{"formula": "Sc2ZnSnN4", "sg": "Pm", "case": "neutral missing nitrogen atom (next to 3 Sc and 1 Sn), 32-atom cell, chemical potentials of the pure elements", "xc": "r²SCAN+D3(BJ)", "remark": "doubtful: it includes the strain energy of another functional's geometry", "defect formation energy [eV]": 3.11}